Compound & Symmetry & System & Method & (0/1+) charge transition level above the VBM [eV] & (0/1+) charge transition level below the CBM [eV] & (1−/0) charge transition level above the VBM [eV] & (1−/0) charge transition level below the CBM [eV] \\
\hline
perovskite calcium zirconium sulfide & Pnma & substitutional niobium on the zirconium site (Nb_Zr) & DD-RSH-CAM & 1.33 & 0.89 & 1.77 & 0.45 \\